{"compound": "attack of HF2⁻, accompanied by NH4⁺, that cleaves the Ti–O bond of Ti(OH)3-OTi(OH)3 (a molecular model of TiO2) in water", "system": "3 additional explicit water molecules, 1 M preassociated etchant, incoming ligand binds to the metal first", "method": "ωB97M-V/SMD//B3LYP-D4", "remark": "this method missed its lab check; B3LYP-D4 and ωB97M-V disagree, so the saddle may be misplaced; the metal has fewer neighbors than in many solids, so may react far more easily than its film; the metal may hold too few waters; ωB97M-V's barriers on metals are below measured ones; forms with a further bridge, which can be much lower, were left out", "ΔG‡ at 25 °C (maximum rise in G from the reactants or any prior minimum) [kJ/mol]": 59.3, "log10(k_Eyring/s⁻¹) per bond at 25 °C with 1 mol/L pre-associated etchant": 2.4}
{"compound": "Si–O bond cleavage in the low-k organosilicate cluster model Si(OSiH3)(CH3)2–OSiH3 by two HF molecules in aqueous solution", "system": "3 additional explicit water molecules, 1 M preassociated etchant, direct pathway without adduct formation", "method": "PBE0-D3(BJ)/SMD//B3LYP-D4", "remark": "this method missed its lab check", "ΔG‡ at 25 °C (maximum rise in G from the reactants or any prior minimum) [kJ/mol]": 82.9, "log10(k_Eyring/s⁻¹) per bond at 25 °C with 1 mol/L pre-associated etchant": -1.7}
{"compound": "the aqueous cleavage of the Ti-O bond of TiF3-OSi(OH)3 (a cluster model of a silicate of Ti) by water", "system": "3 further explicit waters, in pure water, hydrolysis", "method": "PBE0-D3(BJ)/SMD//B3LYP-D4", "remark": "this method missed its lab check; rough, as its top isn't a saddle; the metal has fewer neighbors than in many solids, so may react far more easily than its film; the metal may hold too few waters; ωB97M-V's barriers on metals are below measured ones; forms with a further bridge, which can be much lower, were left out", "ΔG‡ at 25 °C (maximum rise in G from the reactants or any prior minimum) [kJ/mol]": 36.1, "decadic logarithm of the Eyring–Polanyi rate per bond in s⁻¹ at 25 °C in neat water": 6.5}
{"compound": "aqueous Si-O bond scission in Si(NH2)(OH)2-OSiH3, a silicon oxynitride cluster, by HF in the presence of H3PO4", "system": "associative route in 1 M pre-associated etchant with 3 extra explicit solvent waters", "method": "ωB97M-V/SMD//B3LYP-D4", "remark": "this method missed its lab check; probably overstates the barrier, as another protonated group would leave first", "activation free energy at 25 °C (largest rise from the reactants or any earlier minimum, on or off the pathway) [kJ/mol]": 59.3, "log10(k_Eyring/s⁻¹) per bond at 25 °C with 1 mol/L pre-associated etchant": 2.4}
{"compound": "water attack on B(OH)2–OSi(OH)3 with B–O bond rupture in the aqueous phase (molecular model of borosilicate glass)", "system": "microsolvated by 2 additional waters, in pure water, associative channel", "method": "ωB97M-V/C-PCM//B3LYP-D4", "remark": "this method missed its lab check", "ΔG‡ at 25 °C (maximum rise in G from the reactants or any prior minimum) [kJ/mol]": 85.3, "decadic logarithm of the Eyring–Polanyi rate per bond in s⁻¹ at 25 °C in neat water": -2.1}
{"compound": "Si-O bond scission in SiF3-OZr(OH)3 (Zr silicate cluster model) by aqueous F⁻", "system": "associative attack at 1 molar etchant, with 3 more water molecules included explicitly", "method": "r2SCAN-D4/SMD//B3LYP-D4", "remark": "this method missed its lab check; the metal has fewer neighbors than in many solids, so may react far more easily than its film; the metal may hold too few waters; forms with a further bridge, which can be much lower, were left out", "ΔG‡ at 25 °C (maximum rise in G from the reactants or any prior minimum) [kJ/mol]": 39.3, "log₁₀(k_TST/s⁻¹) per bond (25 °C, [etchant] = 1 M)": 5.9}
{"compound": "wet chemical oxidation of the Ge-Si bond in SiGe (cluster model GeH2F-SiH3) by aqueous H2O2", "system": "+3 explicit H₂O, c(etchant) = 1 mol/L, stepwise oxidation, alternative to the most favorable path found", "method": "r2SCAN-D4/SMD//B3LYP-D4", "remark": "this method missed its lab check; ωB97M-V's barriers for Ge and SiGe are far above those from measured etch rates", "ΔG‡ at 25 °C (maximum rise in G from the reactants or any prior minimum) [kJ/mol]": 91.9}
{"compound": "reaction Si(SiH3)2(OH)-SiH3 + OH⁻ (Si-Si cleavage, aqueous, Si cluster model)", "system": "associative attack at 1 molar etchant, with 6 more water molecules included explicitly", "method": "ωB97M-V/SMD//B3LYP-D4", "remark": "this method missed its lab check", "ΔG‡ at 25 °C (maximum rise in G from the reactants or any prior minimum) [kJ/mol]": 45.5, "log₁₀(k_TST/s⁻¹) per bond (25 °C, [etchant] = 1 M)": 4.8, "per-bond log_10(k_TST/L mol⁻¹ s⁻¹) at 25 °C in the dilute limit": 8.2}
{"compound": "aqueous cleavage of the Si-Si bond of SiH(OSiH3)2-SiH3 (a cluster model of silicon's native oxide) by HF with H3O⁺", "system": "extra explicit H2O: 3, etchant: 1 M and preassociated, path: direct, adduct-free, not the lowest found", "method": "LC-ωPBE-D3(BJ)/SMD//B3LYP-D4", "remark": "this method missed its lab check", "ΔG‡ at 25 °C (maximum rise in G from the reactants or any prior minimum) [kJ/mol]": 145.3}
{"compound": "aqueous reaction Zn(OH)(H2O)2-OIn(OH)2(H2O) + H3PO4 (Zn-O scission, cluster model of In, Ga, Zn or Sn oxide, e.g. IGZO, ITO)", "system": "+3 explicit H₂O, c(etchant) = 1 mol/L, metal first coordinates the entering group, alternative to the most favorable path found", "method": "ωB97M-V/C-PCM//B3LYP-D4", "remark": "this method missed its lab check; the metal has fewer neighbors than in many solids, so may react far more easily than its film; the metal may hold too few waters; ωB97M-V's barriers on metals are below measured ones; forms with a further bridge, which can be much lower, were left out", "ΔG‡ at 25 °C (maximum rise in G from the reactants or any prior minimum) [kJ/mol]": 42.1}
{"compound": "aqueous cleavage of the Ge-Ge bond of Ge(OGeH3)3-GeH3 (a cluster model of germanium under its native oxide) by F⁻", "system": "associative attack at 1 molar etchant, with 3 more water molecules included explicitly", "method": "ωB97M-V/SMD//B3LYP-D4", "remark": "this method missed its lab check; rough, as its top isn't a saddle; ωB97M-V's barriers for Ge and SiGe are far above those from measured etch rates", "ΔG‡ at 25 °C (maximum rise in G from the reactants or any prior minimum) [kJ/mol]": 130.4, "log₁₀(k_TST/s⁻¹) per bond (25 °C, [etchant] = 1 M)": -10.0, "per-bond log_10(k_TST/L mol⁻¹ s⁻¹) at 25 °C in the dilute limit": -10.0}
{"compound": "aqueous etching reaction in which HF acts with HCl to split the Si–N bond of Si(NHSiH3)(NH2)2-NHSiH3 (a model cluster for Si3N4)", "system": "1 M pre-complexed etchant, +3 explicit H2O, associative route, alternative to the lowest route found", "method": "LC-ωPBE-D3(BJ)/SMD//B3LYP-D4", "remark": "this method missed its lab check; ωB97M-V's Si-N barriers are far below those from measured etch rates", "ΔG‡ at 25 °C (maximum rise in G from the reactants or any prior minimum) [kJ/mol]": 29.6}
{"compound": "Ge–Si bond cleavage in Ge(SiH3)(OH)2-SiH3 (a cluster model of SiGe) by HF in aqueous solution", "system": "4 extra explicit H2O, [etchant] = 1 M, direct route, no adduct", "method": "LC-ωPBE-D3(BJ)/SMD//B3LYP-D4", "remark": "this method missed its lab check; ωB97M-V's barriers for Ge and SiGe are far above those from measured etch rates", "ΔG‡ at 25 °C (maximum rise in G from the reactants or any prior minimum) [kJ/mol]": 162.8, "log₁₀(k_TST/s⁻¹) per bond (25 °C, [etchant] = 1 M)": -15.7}
{"compound": "the aqueous cleavage of the Si-Si bond of Si(SiH3)(OH)2-SiH3 (a cluster model of silicon) by HF", "system": "1 further explicit water, etchant at 1 mol/L, an alternative to the lowest path found, associative path", "method": "DLPNO-CCSD(T)/CBS//B3LYP-D4 plus ωB97M-V/SMD solvation", "remark": "this method missed its lab check", "ΔG‡ at 25 °C (maximum rise in G from the reactants or any prior minimum) [kJ/mol]": 107.2}
{"compound": "Mo–O bond cleavage in MoO2(OH)-OMoO2OH (a cluster model of MoO3) by H3PO4 in aqueous solution", "system": "+2 explicit H₂O, c(etchant) = 1 mol/L, metal first coordinates the entering group, alternative to the most favorable path found", "method": "r2SCAN-D4/SMD//B3LYP-D4", "remark": "this method missed its lab check; the metal has fewer neighbors than in many solids, so may react far more easily than its film; the metal may hold too few waters; ωB97M-V's barriers on metals are below measured ones; forms with a further bridge, which can be much lower, were left out", "ΔG‡ at 25 °C (maximum rise in G from the reactants or any prior minimum) [kJ/mol]": 45.0}
{"compound": "reaction in which H2SO5 oxidizes the Si-Si bond of the silicon model cluster SiHF2-SiH3 in water", "system": "3 extra explicit H2O, preassociated etchant at 1 mol/L, multistep oxidation", "method": "ωB97M-V/C-PCM//B3LYP-D4", "remark": "this method missed its lab check", "ΔG‡ at 25 °C (maximum rise in G from the reactants or any prior minimum) [kJ/mol]": 89.1, "log10(k_Eyring/s⁻¹) per bond at 25 °C with 1 mol/L pre-associated etchant": -2.8}
{"compound": "the aqueous cleavage of the Si-Ge bond of SiH2(GeH3)-GeH3 (a cluster model of SiGe) by water", "system": "4 further explicit waters, in pure water, direct path with no adduct", "method": "r2SCAN-D4/SMD//B3LYP-D4", "remark": "this method missed its lab check; ωB97M-V's barriers for Ge and SiGe are far above those from measured etch rates", "ΔG‡ at 25 °C (maximum rise in G from the reactants or any prior minimum) [kJ/mol]": 115.8, "decadic logarithm of the Eyring–Polanyi rate per bond in s⁻¹ at 25 °C in neat water": -7.5}
{"compound": "Si-Ge oxidation in SiH2(OH)-GeH3 (cluster model for SiGe) by peroxyethanoic acid with added HF, aqueous", "system": "3 further explicit waters, etchant at 1 mol/L, its parts already together, a second alternative to the lowest path found, multistep oxidation", "method": "ωB97M-V/SMD//B3LYP-D4", "remark": "this method missed its lab check; ωB97M-V's barriers for Ge and SiGe are far above those from measured etch rates", "ΔG‡ at 25 °C (maximum rise in G from the reactants or any prior minimum) [kJ/mol]": 94.6}
{"compound": "the aqueous cleavage of the Ge-N bond of GeF3-NHGe(OH)3 (a cluster model of the oxidised surface of a nitride of Ge) by water", "system": "3 further explicit waters, in pure water, associative path", "method": "r2SCAN-D4/SMD//B3LYP-D4", "remark": "this method missed its lab check", "ΔG‡ at 25 °C (maximum rise in G from the reactants or any prior minimum) [kJ/mol]": 43.4, "decadic logarithm of the Eyring–Polanyi rate per bond in s⁻¹ at 25 °C in neat water": 5.2}
{"compound": "aqueous etch step in which OH⁻ breaks the Si-O bond of the Zr-silicate cluster SiF3-OZr(OH)3", "system": "associative attack at 1 molar etchant, with 3 more water molecules included explicitly", "method": "ωB97M-V/C-PCM//B3LYP-D4", "remark": "this method missed its lab check; the metal has fewer neighbors than in many solids, so may react far more easily than its film; the metal may hold too few waters; forms with a further bridge, which can be much lower, were left out", "ΔG‡ at 25 °C (maximum rise in G from the reactants or any prior minimum) [kJ/mol]": 46.0, "log₁₀(k_TST/s⁻¹) per bond (25 °C, [etchant] = 1 M)": 4.7}
{"compound": "Si-C bond oxidation in Si(OH)F2-CH3 (cluster model of a low-k organosilicate) by peracetic acid, aqueous phase", "system": "explicit solvation by 3 extra waters, 1 molar etchant, oxidation in more than one elementary step", "method": "ωB97M-V/C-PCM//B3LYP-D4", "remark": "this method missed its lab check; probably too high, as this functional overestimates saddles with a long O-O bond", "ΔG‡ at 25 °C (maximum rise in G from the reactants or any prior minimum) [kJ/mol]": 136.8, "log₁₀(k_TST/s⁻¹) per bond (25 °C, [etchant] = 1 M)": -11.2}
{"compound": "wet HF2⁻ etch of the Si-C bond in SiF3-CH=CH2 (cluster model of low-k film, as-made or plasma-exposed)", "system": "associative attack at 1 molar etchant, with 3 more water molecules included explicitly", "method": "DLPNO-CCSD(T)/CBS//B3LYP-D4 plus ωB97M-V/SMD solvation", "remark": "this method missed its lab check", "ΔG‡ at 25 °C (maximum rise in G from the reactants or any prior minimum) [kJ/mol]": 93.9, "log₁₀(k_TST/s⁻¹) per bond (25 °C, [etchant] = 1 M)": -3.7}
{"compound": "the aqueous oxidation of the Si-H bond of Si(OSiH3)2(SiH3)-H (a cluster model of silicon's native oxide) by H2O2 with HF", "system": "3 further explicit waters, etchant at 1 mol/L, its parts already together, multistep oxidation", "method": "r2SCAN-D4/SMD//B3LYP-D4", "remark": "this method missed its lab check", "ΔG‡ at 25 °C (maximum rise in G from the reactants or any prior minimum) [kJ/mol]": 77.2, "log10(k_Eyring/s⁻¹) per bond at 25 °C with 1 mol/L pre-associated etchant": -0.7}
{"compound": "the aqueous oxidation of the Si-Ge bond of SiH2(GeH3)-GeH3 (a cluster model of SiGe) by H2O2", "system": "6 further explicit waters, etchant at 1 mol/L, multistep oxidation", "method": "LC-ωPBE-D3(BJ)/SMD//B3LYP-D4", "remark": "this method missed its lab check; ωB97M-V's barriers for Ge and SiGe are far above those from measured etch rates", "ΔG‡ at 25 °C (maximum rise in G from the reactants or any prior minimum) [kJ/mol]": 144.2, "log₁₀(k_TST/s⁻¹) per bond (25 °C, [etchant] = 1 M)": -12.5}